Simulation summary

## orthorhombic CdHgAsBr (Pmma)
HISS+SOC results
calculated band gap: 2.20 eV

## (010)-oriented monoclinic HfNb2MoC4 surface (C2/m), film 4.7 angstroms in thickness
HSE12s results
calculated band gap: 0.00 eV

## orthorhombic GeSeTe (I212121)
evGW0@PBEsol results
calculated band gap: 0.93 eV

## orthorhombic MgSn7O8 (Amm2)
HSE06+D3(BJ) results
calculated band gap: 1.40 eV

## monoclinic Zr4SnSe10 (C2/m), ultrathin sheet, 2-layer
r²SCAN+rVV10 results
calculated band gap: 0.61 eV

## TaW3, (010) film, about 9 Å thick ({110} on the underlying cubic axes), with Ti for the outermost Ta
r²SCAN results
calculated band gap: 0.00 eV

## (010)-oriented orthorhombic Cu2SnS3 surface (Imm2), film 11.4 angstroms in thickness
HSEsol results
calculated band gap: 0.81 eV

## monoclinic MoReS3Se (Cm), ultrathin sheet, 2-layer
HSE06+D3(BJ) results
calculated band gap: 0.00 eV

## SmCo2B2 (I4/mmm), (101) surface, 6.6 Å film
GGA-PBEsol results
calculated band gap: 0.00 eV

## (010)-oriented orthorhombic Mn2ZrWO8 surface (Cmmm), film 10.5 angstroms in thickness
GAM results
remark: not the ground state
calculated band gap: 0.00 eV

## (100)-oriented tetragonal Li2EuGeS4 surface (I-42m), film 13.0 angstroms in thickness
HISS results
calculated band gap: 2.52 eV
experiment: bulk Li2EuGeS4 (tetragonal, I-42m): band gap 2.54 eV

## Mg2Sc2Zr (I4/mmm), (001) surface, 11.0 Å film
HSE results
calculated band gap: 0.00 eV

## monoclinic KSnFBr2 (P21/m), ultrathin sheet, 1L
HSE06+D3 results
calculated band gap: 4.00 eV

## (110)-oriented tetragonal Co5Ga4Al surface (P4/mmm), film 4.0 angstroms in thickness
HSE results
calculated band gap: 0.00 eV

## ZrTi2V2N5 (I4/mmm), (110) surface, 8.5 Å film
HSE results
calculated band gap: 0.00 eV

## monoclinic CoIrGeSi3 (Cm)
GGA-PBEsol results
calculated band gap: 0.00 eV